Simulation summary

Rh atom inserted into amorphous As2Se3, -1 charge state, Fermi level at the middle of the gap, averaged over supercells using the most stable site in each by HSE06 on r2SCAN geometries (remark: not checked against measurements; a learned potential made the glass; the guest binds to a flaw of the glass in some cells) => dissolution energy with respect to a free Rh atom -5.32 eV
TiC (Fm-3m), bound He–vacancy pair, with the vacancy on the Ti site,, V_Ti-trapped He, 5 Ti/14 C coordination, host C relaxed away from lattice sites, V_Ti formation counted, referenced to He(g) and pure Ti by r2SCAN meta-GGA (remark: not checked against measurements) => heat of solution without zero-point correction 8.15 eV, heat of solution with zero-point correction 8.20 eV
TaN (P-62m), Ca on Ta's site, the lowest of the inequivalent sites, rich limits set by the pure elements or spontaneous vacancies, ignoring other compounds by optB86b-vdW on r2SCAN geometries (remark: not checked against measurements; may not be converged with the cell's size) => solution energy of Ca under Ta-rich conditions, relative to bulk Ca 0.36 eV, solution energy of Ca under N-rich conditions, relative to bulk Ca -2.32 eV
AuAl2 (Fm-3m), bound He–vacancy pair, with the vacancy on the Al site,, V_Al-trapped He, 7 Al/6 Au coordination, V_Al formation counted, referenced to He(g) and pure Al by RPBE on rescaled r2SCAN geometries (remark: not checked against measurements; a site further from the vacancy may bind it more) => heat of solution without zero-point correction 2.60 eV, solution energy E_sol with r²SCAN ZPE 2.68 eV
HfC (Fm-3m), Mg interstitial by RPBE on r2SCAN geometries (remark: not checked against measurements) => heat of solution of Mg from bulk magnesium 7.71 eV
HfN (Fm-3m), I trapped at a vacancy of Hf, I next to 6 N and 12 Hf, including the vacancy's formation, I taken from HI with release of H2, removed Hf referred to the pure element by r2SCAN meta-GGA (remark: not checked against measurements) => heat of solution without zero-point correction 8.62 eV, heat of solution with zero-point correction 8.64 eV
amorphous SiO2 with one OH group to six Si, containing one interstitial Ag atom, -1 charge state, Fermi level at the middle of the gap, averaged over supercells using the most stable site in each by r2SCAN meta-GGA (remark: not checked against measurements; the glass is a bond-switching model) => heat of solution relative to bulk Ag 3.41 eV, dissolution energy with respect to a free Ag atom 0.54 eV
Ir atom inserted into amorphous Y2Si2O7, +3 charge state, Fermi level at the middle of the gap, averaged over supercells using the most stable site in each by r2SCAN+rVV10 on r2SCAN geometries (remark: not checked against measurements; a learned potential made the glass; the glass settled further in some cells) => heat of solution relative to bulk Ir 4.73 eV, dissolution energy with respect to a free Ir atom -2.85 eV